gallium zinc oxide (amorphous, 1 Ga per 5 Zn), O atom (bonded to 1 Ga and 3 Zn; 2.83 Å from the defect) at an O vacancy (charge +2; the missing O was bonded to 2 Ga and 1 Zn; nearest metals Zn at 2.3 Å, Ga at 2.9 Å, Ga at 2.9 Å, Zn at 3.0 Å and Zn at 3.2 Å) by DFT (r2SCAN) (remark: not checked against measurements; a learned potential made the glass; includes a lasting rearrangement of the glass; without the cell's charged background, about 0.2 eV higher per unit of positive charge; with the core hole its sign may differ) → initial-state O 1s binding-energy shift (relative to its element's mean in the defect-free film) 0.54 eV, initial-state O 1s binding-energy shift (relative to the same atom without the defect) 0.15 eV
(001)Si/SiO2 structure at 1.5% equibiaxial compressive strain, interstitial H (charge +1; 4.8 Å into the amorphous SiO2 from the interface; nearest its centre are H at 0.0 Å, O at 1.0 Å and O at 1.4 Å) in a stack by PBEsol on HSE06 geometries (remark: atoms' shifts narrowly missed their lab check; one small model of the interface) → initial-state Si 2p binding-energy shift caused by the defect (one atom 2.5 Å from the defect's centre) 1.11 eV, initial-state O 1s binding-energy shift caused by the defect (one atom 2.7 Å from the defect's centre) 1.08 eV, initial-state O 1s binding-energy shift caused by the defect (one atom 2.8 Å from the defect's centre) 0.96 eV, initial-state O 1s binding-energy shift caused by the defect (one atom 3.1 Å from the defect's centre) 0.79 eV, initial-state Si 2p binding-energy shift caused by the defect (one atom 3.1 Å from the defect's centre) 0.83 eV, initial-state O 1s binding-energy shift caused by the defect (one atom 3.2 Å from the defect's centre) 1.01 eV